Simulation summary

r2SCAN+U run on CaF4V [I4_1md] finished: effective mass of conduction electrons within the a–b plane = 0.59 m₀, m_e* along c = 0.60 m₀
r2SCAN+U run on double perovskite CrO6SbSr2 [I4/m] finished: effective mass of conduction electrons within the a–b plane = 0.74 m₀, m_e* along c = 0.84 m₀
r2SCAN run on AmCsO8S2 [P-3] finished: effective mass of conduction electrons within the a–b plane = 46 m₀
r2SCAN+U run on CoLa4O8 [C2/c] finished: effective mass of electrons along the ab-plane normal = 1.4 m₀, electron m* (∥ a) = 7.0 m₀, b-axis electron effective mass = 7.1 m₀
r2SCAN run on BiH2ILa2 [P-3m1] finished: effective mass of conduction electrons within the a–b plane = 0.43 m₀, m_e* along c = 0.58 m₀
r2SCAN run on As2Cu3KO10 [C2/m] finished: effective electron mass at 2° to the a direction = 1.3 m₀, b-axis electron effective mass = 2.4 m₀, electron effective mass m_e* at 2° from the (001) normal = 6.6 m₀
r2SCAN+rVV10 run on AlInSr2Te5 [Cmc2_1] finished: m_e* along c = 0.46 m₀, electron m* (∥ a) = 0.94 m₀, b-axis electron effective mass = 1.8 m₀
r2SCAN+rVV10 run on AgBaP [Cmcm] finished: m_e* along c = 0.090 m₀, electron m* (∥ a) = 0.26 m₀, b-axis electron effective mass = 0.81 m₀
r2SCAN run on Hf2O7Sr3 [Ccce] finished: b-axis electron effective mass = 0.63 m₀, electron m* (∥ a) = 0.74 m₀, m_e* along c = 1.2 m₀
r2SCAN+U run on CsF5MnOTi [Imma] finished: electron m* (∥ a) = 0.65 m₀
r2SCAN run on OSSrZn [Cmc2_1] finished: electron m* (∥ a) = 0.24 m₀, b-axis electron effective mass = 0.30 m₀, m_e* along c = 0.40 m₀
r2SCAN run on Na2O13W4 [C2/m] finished: b-axis electron effective mass = 0.31 m₀, m_e* along c = 1.6 m₀
r2SCAN+rVV10 run on In2Se3Si [P-1] finished: electron effective mass at 10° from [111] = 0.33 m₀, electron effective mass m_e* (25° off the b-axis) = 0.64 m₀, electron effective mass at 20° from [1−1−1] = 1.4 m₀
r2SCAN run on MgSnSi2O6 [C2/c] finished: electron effective mass m_e* at 15° from c = 0.71 m₀, b-axis electron effective mass = 1.2 m₀, electron effective mass m* along a direction tilted 15° from the reciprocal axis a* = 3.0 m₀
r2SCAN+rVV10 run on NpSe8Tl4Y3 [R-3m] finished: effective mass of conduction electrons within the a–b plane = 0.61 m₀, m_e* along c = 4.5 m₀
r2SCAN+rVV10 run on Ag(C6H6N4)(PF6) [P-1] finished: electron effective mass at 8° from [1−10] = 0.84 m₀, electron effective mass at 9° from [110] = 3.6 m₀
r2SCAN run on Bi2O10STe2 [C2/c] finished: electron effective mass m_e* at 15° from c = 1.0 m₀, electron effective mass m* along a direction tilted 15° from the reciprocal axis a* = 2.8 m₀, b-axis electron effective mass = 7.1 m₀
r2SCAN run on CaCu(SeO3)2 [C2/c] finished: b-axis electron effective mass = 14 m₀
r2SCAN+U run on CdCrF6K [P-31c] finished: effective mass of conduction electrons within the a–b plane = 1.6 m₀, m_e* along c = 2.1 m₀
r2SCAN+U run on K3MoO8P2 [P-3m1] finished: effective mass of conduction electrons within the a–b plane = 1.8 m₀
r2SCAN run on NiP4Si3 [I-42m] finished: effective mass of conduction electrons within the a–b plane = 0.36 m₀, m_e* along c = 2.2 m₀
r2SCAN run on Mg2Si2As3P [C2] finished: m_e* along c = 0.34 m₀, b-axis electron effective mass = 0.35 m₀, effective electron mass along a* = 0.40 m₀
r2SCAN+U run on AgCoF3 [P-1] finished: electron effective mass m_e* at 6° from the (001) normal = 0.49 m₀, electron effective mass at 12° from [1−10] = 0.52 m₀, effective electron mass at 19° to the a direction = 0.53 m₀
r2SCAN+U run on B2CrO6Pu [R-3] finished: effective mass of conduction electrons within the a–b plane = 16 m₀, m_e* along c = 13 m₀